4H-SiC in P63mc, S on Si's site, 4H polytype, charge 0, Cs symmetry, atom: the defect's S, with 3 C as neighbours by r2SCAN → single-atom (Einstein) wavenumber (stiffest axis, with all other atoms held) 452 cm-1, single-atom (Einstein) wavenumber (middle axis, with all other atoms held) 451 cm-1, single-atom (Einstein) wavenumber (softest axis, with all other atoms held) 313 cm-1
hexagonal La2O3 in P-3m1, N on O's site next to Sr on La's site, charge +3, at a 4-fold site of O, C1 but nearly Cs symmetry, atom: the defect's N, with 2 O, 1 Sr and 3 La as neighbours by r2SCAN → single-atom (Einstein) wavenumber (stiffest axis, with all other atoms held) 863 cm-1, single-atom (Einstein) wavenumber (middle axis, with all other atoms held) 713 cm-1, single-atom (Einstein) wavenumber (softest axis, with all other atoms held) 233 cm-1
ordered Hf0.5Zr0.5O2 in Pc, Al substitutional on Zr, polar orthorhombic phase, Hf and Zr in alternate (001) planes, charge -1, C1 symmetry, atom: the defect's Al, with 6 O as neighbours by PBEsol at r²SCAN's lattice → single-atom (Einstein) wavenumber (stiffest axis, with all other atoms held, 96-site cell, one k-point) 352 cm-1
2H-MoS2, Ti substitutional on Mo complexed with an O substitutional on S, 2H polytype, at the measured lattice, charge -1, Cs symmetry, atom: the defect's O, with 1 Ti and 2 Mo as neighbours by r2SCAN → single-atom (Einstein) wavenumber (stiffest axis, with all other atoms held) 520 cm-1, single-atom (Einstein) wavenumber (middle axis, with all other atoms held) 468 cm-1, single-atom (Einstein) wavenumber (softest axis, with all other atoms held) 447 cm-1
w-AlN, N vacancy complexed with a Si substitutional on Al, charge +1, Cs symmetry, atom: the defect's Si, with 3 N as neighbours by PBEsol at r²SCAN's lattice → single-atom (Einstein) wavenumber (stiffest axis, with all other atoms held) 461 cm-1
beta-Ga2O3 in C2/m, Be on Ga's site next to Sn on Ga's site, charge +1, at a 4-fold site of Ga and a 6-fold site of Ga, Cs symmetry, atom: the defect's Be, with 4 O as neighbours by r2SCAN → single-atom (Einstein) wavenumber (stiffest axis, with all other atoms held) 701 cm-1, single-atom (Einstein) wavenumber (middle axis, with all other atoms held) 624 cm-1, single-atom (Einstein) wavenumber (softest axis, with all other atoms held) 352 cm-1
rutile GeO2, H in an interstitial position complexed with a N substitutional on O, charge 0, Cs symmetry, atom: the defect's N, with 1 H and 3 Ge as neighbours by r2SCAN → single-atom (Einstein) wavenumber (stiffest axis, with all other atoms held) 979 cm-1, single-atom (Einstein) wavenumber (middle axis, with all other atoms held) 798 cm-1, single-atom (Einstein) wavenumber (softest axis, with all other atoms held) 695 cm-1
zinc blende CdTe, Cl substitutional on Te complexed with an Ag substitutional on Cd, charge 0, C3v symmetry, atom: the defect's Cl, with 3 Cd as neighbours by RPBE at r²SCAN's lattice → single-atom (Einstein) wavenumber (stiffest axis, with all other atoms held, 64-site cell, one k-point) 135 cm-1
HfO2 in Pca21, N substitutional on O complexed with a C substitutional on O, charge +3, at a 3-fold site of O, C1 symmetry, atom: the defect's C, with 1 N, 1 O and 3 Hf as neighbours by r2SCAN (remark: the structure may be metastable in r2SCAN) → single-atom (Einstein) wavenumber (stiffest axis, with all other atoms held) 1210 cm-1, single-atom (Einstein) wavenumber (middle axis, with all other atoms held) 692 cm-1, single-atom (Einstein) wavenumber (softest axis, with all other atoms held) 425 cm-1
diamond cubic Si, substitutional Se complexed with substitutional S, charge +1, C3v symmetry, atom: the defect's S, with 3 Si as neighbours by PBEsol at r²SCAN's lattice → single-atom (Einstein) wavenumber (stiffest axis, with all other atoms held, 64-site cell, one k-point) 293 cm-1
zinc blende InP in F-43m, P on the In site complexed with a C substitutional on P, charge +1, C3v symmetry, atom: the defect's C, with 1 P and 3 In as neighbours by r2SCAN (remark: further local modes may be missing) → single-atom (Einstein) wavenumber (stiffest axis, with all other atoms held) 603 cm-1, single-atom (Einstein) wavenumber (middle axis, with all other atoms held) 430 cm-1, single-atom (Einstein) wavenumber (softest axis, with all other atoms held) 430 cm-1
diamond-cubic Ge in Fd-3m, O in an interstitial position complexed with substitutional N, at the measured lattice, charge 0, C1 symmetry, atom: the defect's O, with 2 Ge as neighbours by r2SCAN (remark: the cell may be too small) → single-atom (Einstein) wavenumber (stiffest axis, with all other atoms held) 798 cm-1, single-atom (Einstein) wavenumber (middle axis, with all other atoms held) 349 cm-1, single-atom (Einstein) wavenumber (softest axis, with all other atoms held) 133 cm-1
alpha-CaF2, F self-interstitial complexed with an O substitutional on F, charge 0, C3v symmetry, atom: the defect's F, with 1 O, 7 F and 3 Ca as neighbours by r2SCAN (remark: the ground state's spin is unsure; the defect has a further local mode, which wasn't calculated) → single-atom (Einstein) wavenumber (stiffest axis, with all other atoms held) 608 cm-1, single-atom (Einstein) wavenumber (middle axis, with all other atoms held) 294 cm-1, single-atom (Einstein) wavenumber (softest axis, with all other atoms held) 293 cm-1